Simulation summary

compound; space group; system; functional; remark; result
cubic SrTiO3; -; Sr-site Li (Li_Sr); r2SCAN with HSE06 band edges; "the host's gap is unsure; the carriers probably lie mostly on the host's atoms; this method missed its lab check"; (+1/−1) transition level above the valence band 0.62 eV
adsorbed niobium cluster of 5 atoms on clean TiC(100); -; most favorable adsorption geometry found, cluster unreacted with the surface; r2SCAN+rVV10; this method missed its lab check; "binding energy per atom relative to isolated adatoms (positive = bound) 0.97 eV; E_detach (one atom to an isolated adatom) 0.80 eV; ΔE per atom relative to bulk metal 1.25 eV; binding energy per atom relative to free atoms (positive = bound) 5.51 eV"
Si0.5Ge0.5(100)-(2×1), with one Cl on each dimer atom; -; etch step (*Ge)2(*GeCl)SiCl + H(g) → (*Ge)2SiHCl + *GeCl• (H• breaking the Si-Ge dimer bond, from the Si side), at a site with one Si that starts bonded to Cl at 2.04, Ge at 2.38, Ge at 2.39 and Ge at 2.46 Å, whose 2.46 Å bond breaks, 1.22 nm² cell; HSE06-D3(BJ)//r2SCAN+rVV10; "not checked against measurements; one random arrangement of the alloy"; product energy minus the sum of the isolated reactant energies -1.41 eV
As diffusion along the Σ11 (113)[1-10] symmetric tilt grain boundary in fcc Ir; -; -; DFT (PBEsol); "the same calculation in r2SCAN missed its lab check; may depend on the cell's width"; "diffusion activation energy along [33-2], including any defect formation 3.56 eV; change in diffusion activation energy from bulk to boundary (direction of lowest activation energy) -0.60 eV; Q_gb,min − Q_bulk + E_seg -1.43 eV"
α-Al2O3; R-3c; Al-site Nb (Nb_Al), charge +1, spin 1/2, about C1 symmetry, nucleus: Al with 6 O at 1.82 to 2.01 Å, 2.87 Å from the atom with the most spin; DD-PBE0 on HSE06 geometries; -; "²⁷Al C_Q -2.64 MHz; net unpaired spin inside the atomic Voronoi polyhedron 0.004 electrons"
reaction Co(tmeda)Cl2* → Co(CH3N(CH3)CH2CHN(CH3)CH3)Cl2* + H* on Si-terminated CoSi2(111) precovered with 8.1 H per nm²; -; 1.49 nm² cell, tmeda: tetramethylethylenediamine; harmonic transition-state theory on RPBE//rev-vdW-DF2; "an adsorbed state may be short-lived; it may split as it lands; the layer has a lower arrangement that the search missed; the barrier may be too low, as DFT didn't follow the whole path; may be too fast, as any rise to the separated fragments isn't counted"; "log10(k_f/s⁻¹) at 200 °C -1.0; log10(k_f/s⁻¹) at 300 °C 1.7; log10(k_f/s⁻¹) at 400 °C 3.6"
WC; P-6m2; Sn in solid solution, chemical potentials bounded by the elemental phases or spontaneous vacancy formation, competing compounds not considered; r2SCAN meta-GGA; not checked against measurements; "W-rich equilibrium activation enthalpy of interstitial diffusion, with its most stable site as the zero of energy 10.67 eV; C-rich equilibrium activation enthalpy of interstitial diffusion, with its most stable site as the zero of energy 11.14 eV"
β-Ga2O3; C2/m; Fe on Ga's site next to Zr on Ga's site, in its lowest form at each charge; r2SCAN meta-GGA; "the supercell may bias an open shell's anisotropy; not checked against measurements"; "change in formation energy per unit tensile biaxial strain in the (001) plane for charge state +1 with the Fermi level at the valence band maximum -160 meV/%; ∂E_form/∂ε for [100] uniaxial loading with free lateral relaxation, tensile strain positive, charge +1, Fermi energy at the VBM -29 meV/%"
monoclinic HfO2; -; Ba-Cu pair (Ba_Hf–Cu_i), charge 0, spin 1/2, about C1 symmetry, nucleus: O with 1 Cu at 1.93 Å and 3 Hf at 2.11 to 2.22 Å, 1.93 Å from the atom with the most spin; r2SCAN on HSE06 geometries; in a test radical the isotropic part was over 25% off the all-electron value; "isotropic part of the ¹⁷O hyperfine tensor -43.9 MHz; axial component of the ¹⁷O hyperfine tensor, (A∥ − A_iso)/2 -18.8 MHz"
Ga at the bcc Mo Σ13 (510)[001] symmetric tilt boundary; -; solute concentration at the boundary of 1 atom/0.76 nm²; RPBE; the same calculation in r2SCAN missed its lab check; solute binding energy at the most stable site relative to a substitutional site in bulk Mo, negative if bound -0.56 eV
non-crystalline In–Ga–Zn oxide with [In]:[Ga]:[Zn] = 2:1:3; -; "Zn atom (neighbours O at 1.97, 1.97, 1.98 and 2.11 Å; nearest metal Ga at 2.95 Å), defect-free, melt-quenched sample 3"; HSE06 ΔSCF on r2SCAN geometries; "not checked against measurements; a learned potential made the glass"; ΔBE(Zn 2p) relative to the Zn mean in the defect-free film -0.06 eV
Al(CH3)2_ads + CoCl2_ads → Al(CH3)2Cl_ads + CoCl_ads over Co(0001); -; -; harmonic transition-state theory on rev-vdW-DF2; "this method missed its lab check on barriers; the path may rise further; only an estimate, as no saddle converged; a reactant or product has no intact minimum; further bonds break past the saddle"; "log10 of the forward rate constant in site⁻¹ s⁻¹ at 200 °C and unit coverages 9.7; log10 of the forward rate constant in site⁻¹ s⁻¹ at 300 °C and unit coverages 10.2; log10 of the forward rate constant in site⁻¹ s⁻¹ at 400 °C and unit coverages 10.5"
tetragonal GeO2; -; Ge-site Ir (Ir_Ge), spin-polarized, total moment 1 μB at charge state 0 and 0 μB at charge state -1; DD-r2SCAN; such barriers missed their lab check, and real ones can be far lower; "classical electron capture barrier at charge 0 from the configuration coordinate diagram 0.24 eV; Marcus barrier for electron capture in charge state 0 0.24 eV; classical hole trapping barrier from configuration-coordinate potential energy curves, defect charge -1 before capture 2.18 eV; E_b (Marcus), hole capture, q = -1 2.08 eV"
gaseous Y(vinyl)3; -; name: trivinylyttrium; G0W0@ωB97X-D3(BJ)//ωB97X-D3(BJ); not checked against measurements; "E_B of occupied level 7 (numbered from the HOMO, degenerate levels grouped) 15.5 eV; E_B of occupied level 8 (numbered from the HOMO, degenerate levels grouped) 18.6 eV; E_B of occupied level 9 (numbered from the HOMO, degenerate levels grouped) 23.8 eV; E_B of occupied level 10 (numbered from the HOMO, degenerate levels grouped) 31.7 eV"
TaSi2; P6222; V_Si–Cl complex, Cl with 5 Ta and 7 Si neighbors, incl. vacancy formation, μ_Cl from HCl with H2 released, μ_Si from pure Si; PBEsol on rescaled r2SCAN geometries; not checked against measurements; "solution energy without ZPE correction 3.65 eV; impurity solution energy after r2SCAN zero-point correction 3.65 eV"
a-GaZnO (Ga:Zn = 5:1); -; "Zn atom (bonded to 4 O; 2.41 Å from the defect) at interstitial H (charge -1; as a hydroxyl; nearest metals Ga at 2.3 Å, Zn at 2.4 Å, Ga at 2.6 Å, Ga at 3.1 Å and Zn at 3.2 Å)"; LAK on r2SCAN geometries; "such values missed their lab check; a learned potential made the glass; metals trap two of the electrons"; electric quadrupole interaction constant C_Q(⁶⁷Zn) 26.9 MHz
Al(Me-amd)(CH3)2/RuAl(110) (Al/Ru termination); -; Me-amd: N,N'-dimethylacetamidinate; r2SCAN+rVV10//rev-vdW-DF2; "the same calculation in rev-vdW-DF2 missed its lab check; some starts fell apart, so it may be short-lived; the slab's lower magnetic state isn't used"; "E_ad (negative = bound) -2.47 eV; ΔE_form (ref. Al(s), CH4(g), NH3(g), H2(g)) 2.78 eV"
isolated Pt adatom on Al(111) under 1.5% biaxial compressive strain; -; -; transition-state theory on RPBE with r2SCAN+rVV10's prefactor; not checked against measurements; "single-path hopping rate in the most favorable direction at 25 °C 4.5e+10 s⁻¹; single-path hopping rate in the most favorable direction at 100 °C 1e+11 s⁻¹"
adsorbate-free β-Si3N4(0001); -; "C atom (in C6H17N2Si; bonded to 3 H and Si) of reacted SiMe2(NMe2)2 (split into C6H17N2Si (on N and Si) and H (on N)), coverage 0.67 × 10¹⁴ cm⁻²"; PBEsol ΔSCF on r2SCAN+rVV10 geometries; "its lab check passed, but had no case like this; the surface is metastable, as it has a lower form; other products may be lower"; C 1s BE (vs. E_vac of the adsorbate-free surface, one-point calibration to experiment) 290.02 eV
bare Cu(111); -; "C atom (in C8H13Pt; bonded to H, 2 C and Pt; one of 4 alike) of the adsorbed product of the step Pt(MeCp)Me3 → Pt(MeCp)Me2* + Me*, coverage 1.14 per nm²"; r2SCAN on r2SCAN+rVV10 geometries; the product may have lower forms; "ground-state QTAIM charge of C -0.02 e; CLS_max − CLS_min for C 1s over like atoms (initial state) 0.16 eV"
hydroxylated wurtzite ZnO(0001) with 5.6×10¹⁴ cm⁻² bridging OH groups; -; "reaction O-H* + O-Zn(OH)* → (O)2Zn* + H2O (condensation; following O-H* + ZnMe2 → O-ZnMe* + CH4 and then O-ZnMe* + H2O → O-Zn(OH)* + CH4; the grafted Zn is bonded to one O and one OH of the surface), slab model with a 1.08 nm² lateral cell"; r2SCAN+rVV10; "not checked against measurements; may be largely strain; the polar slab has an unscreened field"; "E_a 1.16 eV; E_a,rev (from adsorbed products) 0.00 eV; energetic span of the reaction path, desorption included (largest rise from any state to a later one) 2.03 eV"
TiN(111) with a full NH adlayer extending the nitrogen sublattice; -; "surface N atom (bonded to H and 3 Ti, and to Mg of the adsorbate; 0.1 Å above the adsorbate-free surface's top heavy atom; one of 2 alike) beside the adsorbed product of the step N-H* + MgCp2 → N-Mg(C5H5)* + CpH, coverage 1.08 × 10¹⁴ cm⁻²"; r2SCAN+rVV10; "an idealized termination; the product may have lower forms"; "N-H bond distance 1.02 Å; smallest bonded N–Ti distance 2.07 Å; largest bonded N–Ti distance 2.12 Å; surface–adsorbate N–Mg bond length 2.17 Å"
a-InZnO (In:Zn = 1:3); -; O atom (bonded to 1 In and 3 Zn at 2.02 to 2.17 Å), defect-free, melt-quenched sample 6; r2SCAN meta-GGA; "such values missed their lab check; a learned potential made the glass"; "¹⁷O quadrupole coupling constant (C_Q) 3.25 MHz; quadrupolar asymmetry 0.66"
Ta4N5; I4/m; interstitial La diffusion; r2SCAN meta-GGA; -; "Bader charge on La at the saddle point 1.75 e; local magnetic moment on La in the transition state 0 μ_B; relaxation volume at the saddle point 31.9 Å³; d_min(La-N) at the TS 2.24 Å"
C; Fd-3m; Na on C's site, net spin 3 μB at charge 0 and 2 μB at charge -1; HISS; "the spin is unsure; this method missed its lab check"; "acceptor ionization energy (0/−1) 3.64 eV; (0/−1) acceptor level below the conduction band 2.38 eV"
(101) surface of α-cristobalite SiO2 with 4.9 Q³ silanols/nm²; -; band of the rock of CH3 bonded to O (6 modes per cell) at the reacting site after the step O-H* + Si(nPr)(OMe)3 → O-Si(OMe)3* + C3H8, computational cell 1.6 nm² in area; rev-vdW-DF2; "not checked against measurements; the product may have lower forms"; infrared intensity I_⊥ (per cell, field perpendicular to the surface plane) 7.0 km/mol
layered hexagonal Al0.67Sc0.33N co-doped with 4.17 cat% Zn and 4.17 cat% Hf, held flat; -; zero stress, one Al28Sc16Hf2Zn2N48 special quasirandom structure (SQS); r2SCAN meta-GGA; not checked against measurements; "lattice constant a 3.457 Å; cell parameter c 4.334 Å"
aqueous cleavage of the Si-N bond of Si(OPO(OH)2)(OH)2-NHSiH3 (a cluster model of nitride in phosphoric acid) by F⁻ with NH4⁺; -; 3 extra explicit H2O, [preassociated etchant] = 1 M, associative mechanism; LC-ωPBE-D3(BJ)/SMD//B3LYP-D4; "this method missed its lab check; a deeper minimum may come first, from which it would be higher; ωB97M-V's Si-N barriers are far below those from measured etch rates"; "ΔG‡ at 25 °C (maximum rise in G from the reactants or any prior minimum) 38.5 kJ mol⁻¹; log10 of the pseudo-first-order Eyring rate constant per bond in s⁻¹ at 25 °C and 1 mol/L preassociated etchant 6.1"
amorphous In-Ga-Zn oxide (In:Ga:Zn = 2:1:1); -; "O atom (neighbours Ga at 1.85 Å (which has 4 O), Zn at 1.99 Å (4 O), In at 2.07 Å (4 O); 2.1 Å from the defect) at an O vacancy (charge +2; the missing O was bonded to 2 In and 1 Zn; nearest metals In at 2.5 Å, In at 2.5 Å, Zn at 2.6 Å, Ga at 2.7 Å and Ga at 3.4 Å), 1 eV broadening, energy scale calibrated to ZnO's measured peak"; r2SCAN with half a core hole; "such values missed their lab check; a learned potential made the glass"; "rising-edge energy at 0.25 Mb in the O K-edge absorption spectrum 531.74 eV; absorption-weighted mean photon energy ⟨E⟩ at the O K edge from 528 to 548 eV 538.81 eV; O K-edge XAS peak position (1st of 3 peaks) 534.2 eV; absorption peak position E_peak at the O K edge (peak 2 of 3) 542.3 eV; O K-edge photoabsorption peak location (no. 3 of 3) 545.4 eV"
fluorinated monoclinic ZrO2(-111) surface at a F coverage of 18.0 nm⁻²; -; "ligand transfer F* + AlCl(CH3)2 → CH3* + AlFCl(CH3), which hands CH3 to a top Zr atom (originally bonded to 5 F and 3 O; already with 2 CH3 in place of as many F), periodic surface cell, 1.33 nm² in area"; rev-vdW-DF2//r2SCAN+rVV10; "not checked against measurements; the starting surface has a lower form; the surface is metastable, as it has a lower form"; E_ads before reaction (negative = bound) -1.13 eV
amorphous In-Ga-Zn oxide (In:Ga:Zn = 3:1:1); -; "O atom (bonded to 2 In and 1 Zn; 3.02 Å from the defect) at an O vacancy with one H 3.9 Å away (charge -1; as H on metal; the missing O was bonded to 2 In and 1 Zn; the metals nearest to the vacant site are Ga at 1.1 Å, Zn at 1.8 Å, Zn at 2.0 Å, In at 3.3 Å and Zn at 3.4 Å)"; r2SCAN meta-GGA; "such values missed their lab check; a learned potential made the glass; it may ionize in a larger cell; metals trap two of the electrons, and in HSE06 such forms are almost never as stable as charge +1; the sign means little, as η is near 1"; "¹⁷O quadrupole coupling constant (C_Q) -4.74 MHz; quadrupolar asymmetry 0.99"
diamond cubic Si; -; Au-Cr pair (Au_Si–Cr_i), spin-polarized, total moment 2 μB at charge state +1 and 3 μB at charge state 0; r2SCAN meta-GGA; may be a broken-symmetry spin state; "mass-weighted atomic displacement between the relaxed +1 and 0 charge states 0.82 amu^½ Å; largest atom displacement on changing charge state, +1/0 0.04 Å"